Task: estimate the transition-state theory on optB88-vdW//r2SCAN+rVV10 result for the reaction N-H* + HfCl4 → N-HfCl3* + HCl at a full inhibitor layer of butanethiol (bound by BuSH + NH2* → C4H9S* + NH3; 3.8 per nm²), less one molecule per cell, on aminated monoclinic HfO2(001), with 3.8 bridging NH2 and 3.8 bridging OH per nm² (1.06 nm² cell, gas at 10 Pa) (remark: not checked against measurements; an unconfirmed saddle; the slab has a lower form; with estimated vibrations).
Answer: log10 of the net rate per site in s⁻¹ at 150 °C, ignoring competing reactions -12.0, log10 of the net rate per site in s⁻¹ at 250 °C, ignoring competing reactions -7.2 and log10 of the net rate per site in s⁻¹ at 350 °C, ignoring competing reactions -4.0

Q: What does transition-state theory on optB88-vdW//r2SCAN+rVV10 give for the reaction [C4H9S]* + Ru(chd)(CO)3 → [C4H9S]Ru(chd)(CO)2* + CO (Ru(chd)(CO)3 = tricarbonyl(1,3-cyclohexadiene)ruthenium) at a full inhibitor layer of butanethiol (bound by BuSH → C4H9S* + ½ H2; 6.1 per nm²) on pristine Cu(111) (supercell area 1.48 nm², p_gas = 10 Pa) (remark: not checked against measurements; from a constrained structure, not a true saddle; the final products' energy is unknown; with estimated vibrations)?
A: The log10 of the net rate per site in s⁻¹ at 150 °C, ignoring competing reactions is -82.8, the log10 of the net rate per site in s⁻¹ at 250 °C, ignoring competing reactions is -67.3 and the log10 of the net rate per site in s⁻¹ at 350 °C, ignoring competing reactions is -56.7.

Task: estimate the transition-state theory on r2SCAN+rVV10 result for the reaction Ru(cymene)(chd) → Ru(cymene)* + chd* (Ru(cymene)(chd) = (1,3-cyclohexadiene)(p-cymene)ruthenium) at a full inhibitor layer of bis(dimethylamino)dimethylsilane (bound by SiMe2(NMe2)2 → SiC4H12N* + C2H6N*; 1.1 per nm²), less one molecule per cell, on clean TiN(100) (supercell area 1.78 nm², p_gas = 10 Pa) (remark: not checked against measurements; with estimated vibrations).
Answer: log10 of the net rate per site in s⁻¹ at 150 °C, ignoring competing reactions -2.1, log10 of the net rate per site in s⁻¹ at 250 °C, ignoring competing reactions -1.9 and log10 of the net rate per site in s⁻¹ at 350 °C, ignoring competing reactions -1.9

Q: What does transition-state theory on rev-vdW-DF2//r2SCAN+rVV10 give for the reaction [C3H3N2]* + Ru(tmm)(CO)3 → [C3H3N2]Ru(tmm)(CO)2* + CO (Ru(tmm)(CO)3 = tricarbonyl(trimethylenemethane)ruthenium) at a full inhibitor layer of imidazole (bound by imidazole → C3H3N2* + ½ H2; 4.4 per nm²), less one molecule per cell, on bare Ru(0001) (1.57 nm² cell, gas at 10 Pa) (remark: not checked against measurements; from a constrained structure, not a true saddle; other bonds change too; the top may be a constrained point on the way into the layer; with estimated vibrations)?
A: The log10 of the net rate per site in s⁻¹ at 150 °C, ignoring competing reactions is -14.4, the log10 of the net rate per site in s⁻¹ at 250 °C, ignoring competing reactions is -11.9 and the log10 of the net rate per site in s⁻¹ at 350 °C, ignoring competing reactions is -10.1.

Q: What does transition-state theory on optB88-vdW//r2SCAN+rVV10 give for the reaction Mo(cht)(CO)3 → C10H7MoO3* + H* (by C-H scission; Mo(cht)(CO)3 = tricarbonyl(cycloheptatriene)molybdenum) at a full inhibitor layer of butanal (bound by butanal → C4H7O* + ½ H2; 4.0 per nm²), less one molecule per cell, on pristine W(110) (supercell area 1.48 nm², p_gas = 10 Pa) (remark: not checked against measurements; assumes that the H is carried off; no path to this product was searched; the inhibitors move aside, over an unknown barrier; with estimated vibrations)?
A: The log10 of the net rate per site in s⁻¹ at 150 °C, ignoring competing reactions is -16.6, the log10 of the net rate per site in s⁻¹ at 250 °C, ignoring competing reactions is -11.0 and the log10 of the net rate per site in s⁻¹ at 350 °C, ignoring competing reactions is -7.1.

Q: What does transition-state theory on HSE06-D3(BJ)//r2SCAN+rVV10 give for the reaction O-[C3H9Si]* + Ir(MeCp)(chd) → O-Ir(chd)* + [C3H9Si]MeCp (Ir(MeCp)(chd) = (1,3-cyclohexadiene)(methylcyclopentadienyl)iridium) at a full inhibitor layer of (dimethylamino)trimethylsilane (bound by SiMe3(NMe2) + H* → SiC3H9* + C2H7N; 2.8 per nm²) on amorphous SiO2 with 4.1 OH per nm² (1.45 nm² cell, gas at 10 Pa) (remark: not checked against measurements; from a constrained structure, not a true saddle; one patch of a glass that a learned potential made; the final products' energy is unknown; the slab has a lower form; with estimated vibrations)?
A: The log10 of the net rate per site in s⁻¹ at 150 °C, ignoring competing reactions is -49.8, the log10 of the net rate per site in s⁻¹ at 250 °C, ignoring competing reactions is -40.6 and the log10 of the net rate per site in s⁻¹ at 350 °C, ignoring competing reactions is -34.3.

Task: estimate the transition-state theory on optB88-vdW//r2SCAN+rVV10 result for the reaction MoO2(acac)* + H2 → MoHO(OH)(acac)* on amorphous Si3N4 with 4.3 NH2 and 4.3 NH per nm², carrying the product of N-H* + MoO2(acac)2 → N-MoO2(acac)* + Hacac (2.33 nm² cell, gas at 10 Pa) (remark: not checked against measurements; its edge-sharing tetrahedra may be unusually reactive; one patch of a glass that a learned potential made; the precursor's own reaction is doubtful; the product can fall back, so it assumes a further step that takes 1 s; the reference surface relaxed to a lower form; the slab has a lower form; with estimated vibrations).
Answer: log10 of the net rate per site in s⁻¹ at 150 °C, ignoring competing reactions -18.9, log10 of the net rate per site in s⁻¹ at 250 °C, ignoring competing reactions -17.5, log10 of the net rate per site in s⁻¹ at 350 °C, ignoring competing reactions -16.5 and log10 of the net rate per site in s⁻¹ at 450 °C, ignoring competing reactions -15.8